Computed values

According to r²SCAN+rVV10, Co2 Ge2 Lu1(100) surface in No. 139 (7.7 Å film) has a near-Fermi-level density of states (DOS, window half-width ≈ 0.2 eV) of 0.726 states/eV per atom.